Crystal & Case & Theory & Remark & Result \\
\hline
otherwise clean GaAs(110) surface & reaction C2H5* + H* → C2H6(g) (recombinative desorption) at two bonded surface atoms (Ga-C2H5 and As-H), 1.35 nm² surface cell & transition-state theory on r2SCAN+rVV10 & this method missed its lab check on barriers; a higher saddle may lie on the way & log₁₀ of the first-order rate constant for barrier crossing at 400 °C, in s⁻¹ 2.3; log₁₀ of the first-order rate constant for barrier crossing at 550 °C, in s⁻¹ 4.3; log₁₀ of the first-order rate constant for barrier crossing at 700 °C, in s⁻¹ 5.6 \\
2×1-reconstructed clean Ge(001) & reaction PH2C(CH3)3(g) → PHC(CH3)3* + H* (dissociative adsorption) at neighbouring atoms of two dimers in one row (bare Ge and bare Ge), 2.56 nm² surface cell & transition-state theory on HSE06-D3(BJ)//r2SCAN+rVV10 & r2SCAN+rVV10 missed its lab check on barriers & log10(k/s⁻¹) from the adsorbed state at 300 °C 5.3; log10(k/s⁻¹) from the adsorbed state at 400 °C 6.5; log10(k/s⁻¹) from the adsorbed state at 500 °C 7.3 \\
α-cristobalite SiO2(101) with 4.9 single silanols per nm² & reaction Sn-O-H* + InMe3 → Sn-O-InMe2* + CH4 (next cycle's ligand exchange; following O-H* + SnCl4 → O-SnCl3* + HCl and then O-SnCl3* + H2O → O-SnCl2(OH)* + HCl and then O-SnCl2(OH)* + H2O → O-SnCl(OH)2* + HCl and then O-SnCl(OH)2* + H2O → O-Sn(OH)3* + HCl; the grafted Sn is bonded to one O and one OH of the surface), 1.63 nm² cell & transition-state theory on rev-vdW-DF2//r2SCAN+rVV10 & r2SCAN+rVV10 missed its lab check on barriers; other bonds change too; the starting surface has a lower form & log10(k/s⁻¹) from the adsorbed state at 300 °C 8.2; log10(k/s⁻¹) from the adsorbed state at 400 °C 8.7 \\
five-coordinate site of α-AlF$_{3}$(01$\bar{1}$2) & ligand transfer F* + B(CH3)3 → CH3* + BF(CH3)2, which hands CH3 to a top Al atom (originally bonded to 5 F), 1.92 nm² surface cell & transition-state theory on rev-vdW-DF2//r2SCAN+rVV10 & r2SCAN+rVV10 missed its lab check on barriers; the products lie above the transition state & log10(k/s⁻¹) from the adsorbed state at 150 °C 4.9; log10(k/s⁻¹) from the adsorbed state at 250 °C 6.3; log10(k/s⁻¹) from the adsorbed state at 350 °C 7.3 \\
β-Si3N4(0001) with 6.0 NH2 and 6.0 NH per nm² & etch step (*N)2(*NH)Si(OCH3) + HF(g) + H2O(g) → (*N)2(*NH)SiF + CH3OH(g) + H2O(g) (HF replacing OCH3, with H2O as the proton's relay), 1.50 nm² cell & transition-state theory on RPBE//r2SCAN+rVV10 & r2SCAN+rVV10 missed its lab check on barriers; a lower path may exist; a proton is already shared or passed in the adsorbed state & log10(k/s⁻¹) for barrier crossing from the adsorbed state at 25 °C -25.5; log10(k/s⁻¹) for barrier crossing from the adsorbed state at 250 °C -9.9; log10(k/s⁻¹) for barrier crossing from the adsorbed state at 600 °C -1.7 \\
(100) surface of Si$_{0.5}$Ge$_{0.5}$ in the 2×1 reconstruction with one H at each end of every dimer & etch step (*Ge)(*Si)SiF2 + HF(g) + H2O(g) → (*Ge)SiF3 + *SiH + H2O(g) (HF breaking the Si-Si back bond, with H2O as the proton's relay; once the site has reacted with 1 HF), Si site (starting bonds F 1.60, F 1.61, Si 2.35, Ge 2.39 Å) whose 2.35 Å bond is broken, cell area 1.22 nm² & transition-state theory on rev-vdW-DF2//r2SCAN+rVV10 & r2SCAN+rVV10 missed its lab check on barriers; a lower path may exist; one random arrangement of the alloy & log10(k/s⁻¹) for barrier crossing from the adsorbed state at 25 °C -7.9; log10(k/s⁻¹) for barrier crossing from the adsorbed state at 250 °C 0.0; log10(k/s⁻¹) for barrier crossing from the adsorbed state at 600 °C 4.2 \\
Si(110):H (1 H per top Si) & etch step (*Si)Si(OH)3 + H2O(g) + H2O(g) → *SiH + H2O(g) + Si(OH)4(g) (H2O breaking the last Si-Si back bond, with a second H2O as the proton's relay; once the site has reacted with 2 H2O), 1.25 nm² surface cell & transition-state theory on rev-vdW-DF2//r2SCAN+rVV10 & r2SCAN+rVV10 missed its lab check on barriers; a lower path may exist; in some methods the barrier is that of a needless saddle; the relay never takes the proton & log10(k/s⁻¹) for barrier crossing from the adsorbed state at 25 °C -10.1; log10(k/s⁻¹) for barrier crossing from the adsorbed state at 250 °C -0.6; log10(k/s⁻¹) for barrier crossing from the adsorbed state at 600 °C 4.4 \\
hydroxylated α-Al$_{2}$O$_{3}$(0001) (15.3 bridging OH nm⁻²) & reaction O-H* + SnCl4 → O-SnCl3* + HCl (first ligand exchange), 1.37 nm² supercell & transition-state theory on HSE06-D3(BJ)//r2SCAN+rVV10 & r2SCAN+rVV10 missed its lab check on barriers; the products lie above the transition state & log10(k/s⁻¹) from the adsorbed state at 100 °C 4.8; log10(k/s⁻¹) from the adsorbed state at 200 °C 6.4; log10(k/s⁻¹) from the adsorbed state at 300 °C 7.5; log10(k/s⁻¹) from the adsorbed state at 400 °C 8.2 \\
hydroxylated monoclinic HfO$_{2}$(001) surface bearing 7.6 bridging OH per nm² & reaction O-H* + (O)2Zr(NMe2)2* → (O)3Zr(NMe2)* + HNMe2 (later ligand exchange; following O-H* + Zr(NMe2)4 → O-Zr(NMe2)3* + HNMe2 and then O-H* + O-Zr(NMe2)3* → (O)2Zr(NMe2)2* + HNMe2; the grafted Zr is bonded to three O of the surface), 1.06 nm² supercell & transition-state theory on r2SCAN+rVV10 & this method missed its lab check on barriers; may be largely strain & base-10 logarithm of the rate constant in s⁻¹ for crossing the activation barrier at 100 °C 4.0; base-10 logarithm of the rate constant in s⁻¹ for crossing the activation barrier at 200 °C 6.1; base-10 logarithm of the rate constant in s⁻¹ for crossing the activation barrier at 300 °C 7.4; base-10 logarithm of the rate constant in s⁻¹ for crossing the activation barrier at 400 °C 8.4 \\
clean InP (110) & reaction Te (adatom) + P (top layer) → Te (top layer) + P (adatom) (an adatom's exchange into the top layer), 1.47 nm² surface cell & transition-state theory on RPBE//r2SCAN+rVV10 & not checked against measurements & log₁₀ of the first-order rate constant for barrier crossing at 400 °C, in s⁻¹ 6.0; log₁₀ of the first-order rate constant for barrier crossing at 550 °C, in s⁻¹ 7.3; log₁₀ of the first-order rate constant for barrier crossing at 700 °C, in s⁻¹ 8.1 \\
amorphous Si2N2O with 1.7 NH2, 3.4 OH and 3.4 NH per nm² & etch step (*NH)2(*O)Si(OH) + H2O(g) + H2O(g) → (*NH)(*O)Si(OH)2 + *NH2 + H2O(g) (H2O breaking the Si-N back bond, with a second H2O as the proton's relay), at the Si that starts bonded to O at 1.62, O at 1.66, N at 1.70 and N at 1.73 Å, whose 1.73 Å bond breaks, 1.18 nm² cell & transition-state theory on HSE06-D3(BJ)//r2SCAN+rVV10 & r2SCAN+rVV10 missed its lab check on barriers; its edge-sharing tetrahedra may be unusually reactive; one patch of a glass that a learned potential made; one site of one small amorphous model; the surface is metastable, as it has a lower form & log10(k/s⁻¹) for barrier crossing from the adsorbed state at 25 °C -12.4; log10(k/s⁻¹) for barrier crossing from the adsorbed state at 250 °C -2.5; log10(k/s⁻¹) for barrier crossing from the adsorbed state at 600 °C 2.7 \\